Computed values

potassium mercury phosphide K4HgP2 (R-3m)
functional: r²SCAN+rVV10
per-axis rms displacement of K atoms from equilibrium at 0 K: 0.069 Å
per-axis rms displacement of Hg atoms from equilibrium at 0 K: 0.042 Å
per-axis rms displacement of P atoms from equilibrium at 0 K: 0.062 Å

terbium copper antimonide Tb3Cu3Sb4 (I-43d)
functional: r²SCAN
per-axis rms displacement of Tb atoms from equilibrium at 0 K: 0.036 Å
per-axis rms displacement of Cu atoms from equilibrium at 0 K: 0.044 Å
per-axis rms displacement of Sb atoms from equilibrium at 0 K: 0.035 Å

cobalt indium tin oxide CoIn2SnO6 (R3)
functional: r²SCAN+U
per-axis rms displacement of Co atoms from equilibrium at 0 K: 0.041 Å
per-axis rms displacement of In atoms from equilibrium at 0 K: 0.033 Å
per-axis rms displacement of Sn atoms from equilibrium at 0 K: 0.030 Å
per-axis rms displacement of O atoms from equilibrium at 0 K: 0.053 Å

strontium copper scandium selenide SrCuScSe3 (Cmcm)
functional: r²SCAN
per-axis rms displacement of Sr atoms from equilibrium at 0 K: 0.047 Å
per-axis rms displacement of Cu atoms from equilibrium at 0 K: 0.051 Å
per-axis rms displacement of Sc atoms from equilibrium at 0 K: 0.049 Å
per-axis rms displacement of Se atoms from equilibrium at 0 K: 0.042 Å

delafossite CoPdO2 (R-3m)
functional: r²SCAN+U
per-axis rms displacement of Co atoms from equilibrium at 0 K: 0.031 Å
per-axis rms displacement of Pd atoms from equilibrium at 0 K: 0.032 Å
per-axis rms displacement of O atoms from equilibrium at 0 K: 0.045 Å

CaMn(SeO4)2 (I-4m2)
functional: r²SCAN+U
per-axis rms displacement of Ca atoms from equilibrium at 0 K: 0.047 Å
per-axis rms displacement of Mn atoms from equilibrium at 0 K: 0.052 Å
per-axis rms displacement of Se atoms from equilibrium at 0 K: 0.037 Å
per-axis rms displacement of O atoms from equilibrium at 0 K: 0.065 Å

yttrium dicarbide (C2/m)
functional: r²SCAN
per-axis rms displacement of Y atoms from equilibrium at 0 K: 0.036 Å
per-axis rms displacement of C atoms from equilibrium at 0 K: 0.058 Å

copper(II) selenate (Pnma)
functional: r²SCAN
per-axis rms displacement of Cu atoms from equilibrium at 0 K: 0.045 Å
per-axis rms displacement of Se atoms from equilibrium at 0 K: 0.036 Å
per-axis rms displacement of O atoms from equilibrium at 0 K: 0.062 Å

GdPS (Pnma)
functional: r²SCAN
per-axis rms displacement of Gd atoms from equilibrium at 0 K: 0.033 Å
per-axis rms displacement of P atoms from equilibrium at 0 K: 0.050 Å
per-axis rms displacement of S atoms from equilibrium at 0 K: 0.048 Å

nickel cobalt iron fluoride NiCoFeF6 (P4_2nm)
functional: r²SCAN+U
per-axis rms displacement of Ni atoms from equilibrium at 0 K: 0.040 Å
per-axis rms displacement of Co atoms from equilibrium at 0 K: 0.041 Å
per-axis rms displacement of Fe atoms from equilibrium at 0 K: 0.042 Å
per-axis rms displacement of F atoms from equilibrium at 0 K: 0.062 Å

nickel gallium vanadium selenide NiGaV3Se8 (R3m)
functional: r²SCAN
per-axis rms displacement of Ni atoms from equilibrium at 0 K: 0.046 Å
per-axis rms displacement of Ga atoms from equilibrium at 0 K: 0.042 Å
per-axis rms displacement of V atoms from equilibrium at 0 K: 0.045 Å
per-axis rms displacement of Se atoms from equilibrium at 0 K: 0.042 Å

c-trihafnium tetranitride
functional: r²SCAN
per-axis rms displacement of Hf atoms from equilibrium at 0 K: 0.027 Å
per-axis rms displacement of N atoms from equilibrium at 0 K: 0.050 Å

Cs2CuF4 (Cmce)
functional: r²SCAN
per-axis rms displacement of Cs atoms from equilibrium at 0 K: 0.046 Å
per-axis rms displacement of Cu atoms from equilibrium at 0 K: 0.047 Å
per-axis rms displacement of F atoms from equilibrium at 0 K: 0.071 Å

strontium calcium arsenide Sr2Ca3As4 (P2_1/c)
functional: r²SCAN+rVV10
per-axis rms displacement of Sr atoms from equilibrium at 0 K: 0.045 Å
per-axis rms displacement of Ca atoms from equilibrium at 0 K: 0.053 Å
per-axis rms displacement of As atoms from equilibrium at 0 K: 0.045 Å

Na3BS3 (C2/c)
functional: r²SCAN
per-axis rms displacement of Na atoms from equilibrium at 0 K: 0.086 Å
per-axis rms displacement of B atoms from equilibrium at 0 K: 0.064 Å
per-axis rms displacement of S atoms from equilibrium at 0 K: 0.059 Å

BaZnOSe (P3m1)
functional: r²SCAN
per-axis rms displacement of Ba atoms from equilibrium at 0 K: 0.042 Å
per-axis rms displacement of Zn atoms from equilibrium at 0 K: 0.049 Å
per-axis rms displacement of O atoms from equilibrium at 0 K: 0.062 Å
per-axis rms displacement of Se atoms from equilibrium at 0 K: 0.045 Å

MoNi4 (I4/m)
functional: r²SCAN
per-axis rms displacement of Mo atoms from equilibrium at 0 K: 0.032 Å
per-axis rms displacement of Ni atoms from equilibrium at 0 K: 0.039 Å

K2CoSe2 (Ibam)
functional: r²SCAN+rVV10
per-axis rms displacement of K atoms from equilibrium at 0 K: 0.065 Å
per-axis rms displacement of Co atoms from equilibrium at 0 K: 0.049 Å
per-axis rms displacement of Se atoms from equilibrium at 0 K: 0.049 Å

ZnMnGeO4 (Pnma)
functional: r²SCAN+U
per-axis rms displacement of Zn atoms from equilibrium at 0 K: 0.044 Å
per-axis rms displacement of Mn atoms from equilibrium at 0 K: 0.044 Å
per-axis rms displacement of Ge atoms from equilibrium at 0 K: 0.036 Å
per-axis rms displacement of O atoms from equilibrium at 0 K: 0.057 Å

PrY3S6 (P21/m)
functional: r²SCAN
per-axis rms displacement of Pr atoms from equilibrium at 0 K: 0.035 Å
per-axis rms displacement of Y atoms from equilibrium at 0 K: 0.040 Å
per-axis rms displacement of S atoms from equilibrium at 0 K: 0.051 Å

Y4N2Se2S (C2/m)
functional: r²SCAN
per-axis rms displacement of Y atoms from equilibrium at 0 K: 0.037 Å
per-axis rms displacement of N atoms from equilibrium at 0 K: 0.055 Å
per-axis rms displacement of Se atoms from equilibrium at 0 K: 0.043 Å
per-axis rms displacement of S atoms from equilibrium at 0 K: 0.049 Å

zinc gallium tin antimonide ZnGaSnSb3 (Imm2)
functional: r²SCAN+rVV10
per-axis rms displacement of Zn atoms from equilibrium at 0 K: 0.050 Å
per-axis rms displacement of Ga atoms from equilibrium at 0 K: 0.047 Å
per-axis rms displacement of Sn atoms from equilibrium at 0 K: 0.041 Å
per-axis rms displacement of Sb atoms from equilibrium at 0 K: 0.040 Å

barium indium titanium sulfide Ba2InTiS5 (Cmc2_1)
functional: r²SCAN+rVV10
per-axis rms displacement of Ba atoms from equilibrium at 0 K: 0.039 Å
per-axis rms displacement of In atoms from equilibrium at 0 K: 0.041 Å
per-axis rms displacement of Ti atoms from equilibrium at 0 K: 0.047 Å
per-axis rms displacement of S atoms from equilibrium at 0 K: 0.054 Å

Sr-celsian (strontium aluminosilicate) (C2/c)
functional: r²SCAN
per-axis rms displacement of Sr atoms from equilibrium at 0 K: 0.046 Å
per-axis rms displacement of Al atoms from equilibrium at 0 K: 0.044 Å
per-axis rms displacement of Si atoms from equilibrium at 0 K: 0.043 Å
per-axis rms displacement of O atoms from equilibrium at 0 K: 0.061 Å